{"formula": "triclinic Cu₂ScAlO₄", "sg": "P-1", "case": "in the Cu₂InAlO₄ lattice", "xc": "PBE", "incompressibility [GPa]": 122}